Calculated properties

FHfN (No. 166); r²SCAN; formation energy per atom -2.80 eV/atom
Cu2Se2SiTe2Zn (No. 42), [001] axis strained by +2%, remaining dimensions unchanged; r²SCAN; E_strain 2.527 meV atom⁻¹; uniaxial stress σ (positive in tension) 1.680 GPa